| Formula | Symmetry | System | Method | Remark | Result |
|---|---|---|---|---|---|
| monoclinic Mg₄ZnCdS₆ | No. 12 | - | GGA-PBEsol | - | K0 82 GPa |
| orthorhombic InAl₅As₆ | No. 21 | - | HSE | - | longitudinal wave velocity of the polycrystalline aggregate 5.601 km/s; transverse sound velocity vt of the polycrystalline aggregate 3.189 km/s; elastic-constant Debye temperature TD 367.2 K |
| orthorhombic Rb₂Au₂Se₃S | No. 38 | - | WC | doubtful: it includes the strain energy of another functional's geometry | formation energy -0.6 eV per atom |
| rhombohedral ordered Mg₀.₄Cd₀.₆S | No. 160 | P = 1 GPa | DD-r2SCANH | - | calculated direct gap Eg,dir 3.466 eV |
| orthorhombic PdSi | - | biaxial ε∥ = -1.2%, (100) plane | HSE | doubtful | strain-induced change in total energy 4.078 meV per atom |
| W2Ti2Ge3Si5 | P4mm | - | HSE | - | cell volume per atom 14 A^3/atom |
| orthorhombic ScYPtGa | No. 38 | - | r²SCAN | - | formation energy -1.0 eV per atom |
| orthorhombic Mg₂GaAsN₄ | No. 31 | - | HSE | - | calculated band gap 3.6 eV |